Computed values

According to r2SCAN+rVV10, TcCs2I4Br2 (C2/m) has a Cs 5p electron count per atom (filled states) of 6.0, an occupied Cs 5p band center relative to the valence band maximum of -7.54 eV, a Tc 4d electron count per atom (filled states) of 5.5, an occupied Tc 4d band center relative to the valence band maximum of -2.98 eV, an I 5p electron count per atom (filled states) of 5.4 and an occupied I 5p band center relative to the valence band maximum of -1.62 eV. According to DFT-r2SCAN, LiCa2YSe4 (P2/m) has an average Bader volume of Li of 4.2 Å^3, an average Bader volume of Ca of 13.7 Å^3, an average Bader volume of Y of 15.2 Å^3 and an average Bader volume of Se of 37.7 Å^3. At the r2SCAN shifted to the HSE06 gap level, LaScP2O8 (P-3m1) shows a long-wavelength index of refraction of 1.72, an ε_inf of 2.97, a refractive index at a wavelength of 589 nm of 1.74, a long-wavelength birefringence of 0.037, a 589 nm birefringence of 0.037 and a ν_d of 53. According to DFT-HSE06, K5CmMo4O16 (P2/m) has a calculated band gap of 5.01 eV.